First-principles data

formula; space group; theory; calculated min. direct gap [eV]
cesium barium antimonide CsBaSb; P6₃/mmc; HSE06; 1.21